(001)-oriented monoclinic HfO<sub>2</sub> with an aminated surface of 3.8 NH<sub>2</sub> bridges and 3.8 OH bridges per nm², reaction N-H* + Hf(NMe2)4 → N-Hf(NMe2)3* + HNMe2 (Hf(NMe2)4 = tetrakis(dimethylamido)hafnium), 1.06 nm² cell, gas at 10 Pa
functional: transition-state theory on HSE06-D3(BJ)//r2SCAN+rVV10
remark: r2SCAN+rVV10 missed its lab check on sticking probabilities; crowded by its periodic images; the slab has a lower form; with estimated vibrations
log10 of the net rate per site in s⁻¹, ignoring competing reactions (150 °C): 4.1
log10 of the net rate per site in s⁻¹, ignoring competing reactions (250 °C): 3.6
log10 of the net rate per site in s⁻¹, ignoring competing reactions (350 °C): 2.2
log10 of the net rate per site in s⁻¹, ignoring competing reactions (450 °C): 1.1

bare TiN(100), reaction [C2H5S]* + Mo(CO)6 → [C2H5S]Mo(CO)5* + CO at a full inhibitor layer of ethanethiol (bound by EtSH → C2H5S* + ½ H2; 5.0 per nm²), 1.78 nm² cell
functional: optB88-vdW//r2SCAN+rVV10
remark: not checked against measurements; other bonds change too
reaction energy (from the separated reactants to the adsorbed products): 0.47 eV
reaction energy (from the separated reactants to the separated products): 0.49 eV

clean (111) facet of Cu, reaction TiBr4 → TiBr3* + Br* at a full inhibitor layer of aniline (bound by aniline → C6H6N* + ½ H2; 5.4 per nm²), 1.48 nm² cell
functional: optB88-vdW//r2SCAN+rVV10
remark: not checked against measurements; a surface atom is drawn up, over an unknown barrier; the inhibitors move aside, over an unknown barrier; the top may be a constrained point on the way into the layer; the top of the way in, as none of the reaction's own was located
transition-state energy (relative to the separated reactants): 2.52 eV
shift of the transition-state energy by the inhibitor (inhibited less uninhibited surface, each at its best site): 3.73 eV

α-cristobalite SiO2(101) with 4.9 OCH3 per nm², reaction C-H* + RuO4 → C-(RuO4·H)*, 1.63 nm² cell, gas at 10 Pa
functional: transition-state theory on rev-vdW-DF2//r2SCAN+rVV10
remark: this method missed its lab check on sticking probabilities
Arrhenius activation energy of the reaction from the adsorbed state (250 °C): 0.78 eV
log10 of the rate constant of the reaction from the adsorbed state in s⁻¹ (250 °C): 3.5
log10 of the reverse rate constant in s⁻¹ (250 °C): -3.6
log10 of the reaction probability per collision (250 °C): -9.7

bare W(110), WF6 adsorbed on a full inhibitor layer of bis(dimethylamino)dimethylsilane (bound by SiMe2(NMe2)2 → SiC4H12N* + C2H6N*; 1.3 per nm²), less one molecule per cell,, 1.48 nm² cell
functional: optB88-vdW//r2SCAN+rVV10
remark: not checked against measurements
molecular adsorption energy (negative if bound): -2.48 eV

clean (0001) facet of Ru, reaction HfCp(NMe2)3 → C11H22HfN3* + H* (by C-H scission; HfCp(NMe2)3 = (cyclopentadienyl)tris(dimethylamido)hafnium) at a full inhibitor layer of butyltrihydroxysilane (bound by Si(nBu)(OH)3 → SiC4H11O3* + ½ H2; 5.1 per nm²), 1.57 nm² cell
functional: rev-vdW-DF2//r2SCAN+rVV10
remark: not checked against measurements; from a constrained structure, not a true saddle
transition-state energy (relative to the separated reactants): 6.40 eV
activation barrier (from the adsorbed state): 7.04 eV
shift of the transition-state energy by the inhibitor (inhibited less uninhibited surface, each at its best site): 8.73 eV